Simulation summary

Crystal & Space group & Functional & Remark & Mean spins with what they induce (Nb) [μB] \\
\hline
ordered BaTa$_{0.5}$Nb$_{0.5}$O$_3$ & #225 & r2SCAN & With all its spins parallel, the crystal lies 1.3 meV per spin above this order in r2SCAN, which is far less than in the model. So its spins don't follow the model, and none of these values can be relied on & 0.50 \\